First-principles data

With Boltzmann equation in r2SCAN, with Ga's mass set to 27, we obtain for GaAlO3 in R-3 (temperature: 300, mass of: Ga, mass: 27.0) a share of the lattice thermal conductivity that is tunnelling between modes at 300 K by the Boltzmann equation in r2SCAN, with one element's mass changed of 2.85 %, a share of the heat-carrying phonons' scattering that is by four-phonon collisions at 300 K by the Boltzmann equation in r2SCAN, with one element's mass changed of 4.2 %, a free path beyond which half of the heat is carried at 300 K by the Boltzmann equation in r2SCAN, with one element's mass changed of 42.6 nm, a lattice thermal conductivity along a at 300 K by the Boltzmann equation in r2SCAN, with one element's mass changed of 23.70 W/(m K), a lattice thermal conductivity along b at 300 K by the Boltzmann equation in r2SCAN, with one element's mass changed of 23.70 W/(m K) and a lattice thermal conductivity along c at 300 K by the Boltzmann equation in r2SCAN, with one element's mass changed of 23.37 W/(m K).

With phonons at Γ and the response to a field (r2SCAN), we obtain for zinc blende GaP in F-43m (temperature: 300, bands: hse06, carriers: holes, doping: 19) a static permittivity, as AMSET was given it of 11.4 and a polar phonon's effective energy of 49 meV.

With r2SCAN+rVV10, we obtain for In2ZrS5 in P-3m1 a density of 4.40 g/cm³, an energy above competing phases of 27 meV/atom and a cohesive energy of 4.46 eV/atom.

Calculations on YAsO3 in P2_1/c with r2SCAN+rVV10 yield a largest acousto-optic figure of merit for longitudinal sound of 11.62 10⁻¹⁵ s³/kg, a largest Brillouin figure n⁷p²/ρv of 318 10⁻⁹ m² s/kg, a change of the mean refractive index with pressure of 21.03 10⁻³ per GPa and a largest stress-optic coefficient of 8.37 per TPa.

With r2SCAN with independent particles and HSE06's gap, at long wavelengths, we obtain for MgZnGe3Te5 in R3m a long-wave birefringence by independent particles of 0.496 and a long-wave refractive index by independent particles of 4.16.

Calculations on ordered Ga0.5Al0.5F3 in R32 with r²SCAN yield a density of 3.94 g/cm³, an energy above competing phases of 4 meV/atom and a cohesive energy of 4.85 eV/atom.

Calculations on Ca2RuPdH6 in Fm-3m with r²SCAN yield a density of 4.92 g/cm³, an energy above competing phases of 46 meV/atom and a cohesive energy of 3.45 eV/atom.

Calculations on LiSrPO4 in P6_3 with r²SCAN yield a density of 3.50 g/cm³, an energy above competing phases of 27 meV/atom and a cohesive energy of 5.51 eV/atom.

Calculations on the (111) surface plane of YHf3C4 in Pm-3m with r²SCAN yield a surface energy of 2.00 J/m².

With r2SCAN+U, we obtain for CuBeO2 in P4_2/mmc a shear modulus of 68 GPa and a Young's modulus of 182 GPa.

With r2SCAN+U, we obtain for Mn5H2F8 in C2/m a net magnetic moment of 0.00 μB per atom.

Calculations on Al4Ti3SnTa2Nb2O24 in Pm with r2SCAN with the gap of HSE06, with independent particles yield a film's extinction coefficient k at 193 nm of 1.14 and a film's refractive index n at 193 nm of 2.30.